First-principles data

Within DD-PBE0 on HSE06 geometries, O-site Cl neighboring Al-site Ge in alpha-aluminum oxide (charge +1, spin 1/2, about C1 symmetry, nucleus: Al with 5 O at 1.77 to 2.02 Å and 1 Cl at 2.12 Å, 4.07 Å from the atom with the most spin) (remark: this charge is never the stable one) is found to have a quadrupole coupling constant CQ(²⁷Al) of -5.37 MHz and a Voronoi spin population of the atom of 0.004 electrons.